Calculated properties

RPBE//r2SCAN+rVV10 run on Si(111), with one H on each top Si atom, etch step (*Si)SiH2(OH) + H2O(g) → *SiH + SiH2(OH)2(g) (H2O breaking the last Si-Si back bond), 1.15 nm² cell (remark: r2SCAN+rVV10 missed its lab check on barriers) finished: activation barrier (from the adsorbed state) = 1.45 eV, transition-state energy (relative to the separated reactants) = 1.31 eV, reverse barrier (from the adsorbed products) = 2.06 eV
transition-state theory on r2SCAN+rVV10 run on bare W(110), reaction C6H13S* + H2O → HexSH + OH* at a full inhibitor layer of hexanethiol (bound by HexSH → C6H13S* + ½ H2; 6.1 per nm²), 1.48 nm² cell, gas at 10 Pa (remark: this method missed its lab check on layers' densities and losses; a higher saddle may lie on the way; an unconfirmed saddle; includes a rearrangement of the surface; the reference surface relaxed to a lower form; the saddle may be that of another motion; with estimated vibrations) finished: Arrhenius activation energy of the reaction from the adsorbed state (250 °C) = 0.99 eV, log10 of the prefactor of the reaction from the adsorbed state in s⁻¹ (250 °C) = 14.9, log10 of the rate constant of the reaction from the adsorbed state in s⁻¹ (250 °C) = 5.4
r2SCAN ΔSCF on HSE06 geometries run on o-Hf0.5Zr0.5O2(100)/a-SiO2 heterostructure, O atom (bonded to 1 Si at 1.60 Å and 1 Zr at 2.06 Å with an angle of 103°; 2.6 Å from the defect's centre; 0.9 Å into the amorphous SiO2 from the interface) at interstitial H (charge -1; 1.1 Å into the orthorhombic Hf0.5Zr0.5O2 from the interface) in a stack (remark: atoms' shifts narrowly missed their lab check; one small model of the interface; the alloy is an ordered stand-in; includes this model's interface dipole) finished: core-level O 1s binding-energy shift (relative to the mean line inside the orthorhombic Hf0.5Zr0.5O2 without the defect) = -0.62 eV
transition-state theory on optB88-vdW//r2SCAN+rVV10 (no better than guessing on published processes) run on clean (001) surface of C54-phase TiSi2 compared with an amorphous SiO2 surface bearing 4.1 OH/nm², initial uptake of tricarbonyl(trimethylenemethane)ruthenium after the inhibitor 3-hexyne (100 Pa; a layer with a one-molecule gap in each cell wherever it stays), precursor partial pressure 10 Pa (remark: r2SCAN+rVV10 missed its lab check on sticking probabilities; first steps on ideal surfaces, not a film's selectivity; one patch of a glass that a learned potential made; the limits are for a further step that takes 1 s or no time; the reference surface relaxed to a lower form; the slab has a lower form; this approach missed its lab check on selectivity; uptake on TiSi2(001) is rough) finished: lower limit of log10 of the uptake rate on TiSi2(001) over that on SiO2 (150 °C) = 3.6, lower limit of log10 of the uptake rate on TiSi2(001) over that on SiO2 (250 °C) = 0.2, lower limit of log10 of the uptake rate on TiSi2(001) over that on SiO2 (350 °C) = -2.0, upper limit of log10 of the uptake rate on TiSi2(001) over that on SiO2 (150 °C) = 4.6, upper limit of log10 of the uptake rate on TiSi2(001) over that on SiO2 (250 °C) = 6.9, upper limit of log10 of the uptake rate on TiSi2(001) over that on SiO2 (350 °C) = 8.7